Computed values

Q: What does DFT-r2SCAN give for an O atom (bonded to 1 In, 1 Ga and 1 Zn at 1.84 to 2.13 Å) in amorphous In-Ga-Zn oxide (In:Ga:Zn = 3:2:1) (defect-free, quenched sample 4) (remark: such values missed their lab check; a learned potential made the glass)?
A: The ¹⁷O C_Q is 4.30 MHz and the electric field gradient asymmetry parameter is 0.05.

Task: estimate the DFT-PBEsol result for polar orthorhombic HfO2 (No. 29) with La on 6.25% of cation sites, filling adjacent cation planes perpendicular to the b axis one after another, and compensating vacancies on 1.56% of O sites (at zero stress, Hf30La2O63 supercell without domain walls, tensor axes: 1 long axis, 3 along P (P = 0 in fluorite)) (remark: not checked against measurements).
Answer: stiffness tensor element c11 347 GPa, stiffness tensor element c22 368 GPa, stiffness tensor element c33 362 GPa, stiffness tensor element c23 126 GPa, stiffness tensor element c13 104 GPa and stiffness tensor element c12 138 GPa